Calculated properties

alpha-tin monoselenide (space group Pnma) by r2SCAN+rVV10 -> exfoliation energy normalised by in-plane area 32.1 meV/Å^2